Calculated properties

non-crystalline HfO2 with 6.7 surface OH groups per square nanometer, reaction HfCl4 → HfCl3* + Cl* at a full inhibitor layer of 1,2-ethanedithiol (bound by ethanedithiol + OH* → C2H5S2* + H2O; 3.3 per nm²), less one molecule per cell,, 1.19 nm² cell, gas at 10 Pa by transition-state theory on HSE06-D3(BJ)//r2SCAN+rVV10 (remark: not checked against measurements; from a constrained structure, not a true saddle; one patch of a glass that a learned potential made; the inhibitors move aside, over an unknown barrier; the product can fall back, so it assumes a further step that takes 1 s; the top may be a constrained point on the way into the layer; with estimated vibrations) => log10 of net reaction events per site per second at 150 °C, disregarding competing reactions 0.8, log10 of net reaction events per site per second at 250 °C, disregarding competing reactions 0.7, log10 of net reaction events per site per second at 350 °C, disregarding competing reactions -0.4
clean (110) surface of tungsten, reaction HfCl4 → HfCl3* + Cl* at a full inhibitor layer of (tert-butyl)(dimethylamino)dimethylsilane (bound by SiMe2(tBu)(NMe2) → SiC8H20N* + ½ H2; 2.0 per nm²), less one molecule per cell,, 1.48 nm² cell, gas at 10 Pa by transition-state theory on rev-vdW-DF2//r2SCAN+rVV10 (remark: not checked against measurements; the product can fall back, so it assumes a further step that takes 1 s; with estimated vibrations) => log10 of net reaction events per site per second at 150 °C, disregarding competing reactions -4.5, log10 of net reaction events per site per second at 250 °C, disregarding competing reactions -3.6, log10 of net reaction events per site per second at 350 °C, disregarding competing reactions -2.9
TiN (100), bare, reaction [C6H13BO2]* + Ru(tmm)(CO)3 → [C6H13BO2]Ru(tmm)(CO)2* + CO (Ru(tmm)(CO)3 = tricarbonyl(trimethylenemethane)ruthenium) at a full inhibitor layer of pinacolborane (bound by HBpin → HBpin*; 2.2 per nm²), 1.78 nm² cell, gas at 10 Pa by transition-state theory on rev-vdW-DF2//r2SCAN+rVV10 (remark: not checked against measurements; a structure isn't fully relaxed; from a constrained structure, not a true saddle; other bonds change too; the final products' energy is unknown; with estimated vibrations) => log10 of net reaction events per site per second at 150 °C, disregarding competing reactions -45.7, log10 of net reaction events per site per second at 250 °C, disregarding competing reactions -37.5, log10 of net reaction events per site per second at 350 °C, disregarding competing reactions -31.8
amorphous SiO2 with 4.1 OH per nm², reaction O-[C3H9Si]* + Ni(dmap)2 → O-Ni(dmap)* + [C3H9Si]dmap (Ni(dmap)2 = bis(1-dimethylamino-2-propoxo)nickel) at a full inhibitor layer of (dimethylamino)trimethylsilane (bound by SiMe3(NMe2) + H* → SiC3H9* + C2H7N; 2.8 per nm²), 1.45 nm² cell, gas at 10 Pa by transition-state theory on optB88-vdW//r2SCAN+rVV10 (remark: not checked against measurements; a higher saddle may lie on the way; crowded by its periodic images; one patch of a glass that a learned potential made; the slab has a lower form; with estimated vibrations) => log10 of net reaction events per site per second at 150 °C, disregarding competing reactions -28.1, log10 of net reaction events per site per second at 250 °C, disregarding competing reactions -23.8, log10 of net reaction events per site per second at 350 °C, disregarding competing reactions -20.8
bare Ru(10-10), reaction MoOCl4 → MoCl4* + O*, 0.92 nm² cell, gas at 10 Pa by transition-state theory on optB88-vdW//r2SCAN+rVV10 (remark: r2SCAN+rVV10 missed its lab check on sticking probabilities; a bond of the adsorbed molecule is much longer than in the gas; a higher saddle may lie on the way; its electronic state is in doubt; r2SCAN+rVV10's magnetism here may be an artefact; the product can fall back, so it assumes a further step that takes 1 s; with estimated vibrations) => log10 of net reaction events per site per second at 150 °C, disregarding competing reactions 4.0, log10 of net reaction events per site per second at 250 °C, disregarding competing reactions 3.4, log10 of net reaction events per site per second at 350 °C, disregarding competing reactions 2.8, log10 of net reaction events per site per second at 450 °C, disregarding competing reactions 2.4
clean (111) surface of copper, reaction Ru(tmm)(CO)3 → Ru(tmm)(CO)2* + CO* (Ru(tmm)(CO)3 = tricarbonyl(trimethylenemethane)ruthenium) at a full inhibitor layer of octylphosphonic acid (bound by OctPO3H2 → PC8H18O3* + ½ H2; 5.4 per nm²), less one molecule per cell,, 1.48 nm² cell, gas at 10 Pa by transition-state theory on rev-vdW-DF2//r2SCAN+rVV10 (remark: not checked against measurements; a structure isn't fully relaxed; a surface atom is drawn up, over an unknown barrier; from a constrained structure, not a true saddle; the final products' energy is unknown; the inhibitors move aside, over an unknown barrier; the reference layer relaxed to a lower form; with estimated vibrations) => log10 of net reaction events per site per second at 150 °C, disregarding competing reactions -44.9, log10 of net reaction events per site per second at 250 °C, disregarding competing reactions -36.5, log10 of net reaction events per site per second at 350 °C, disregarding competing reactions -30.8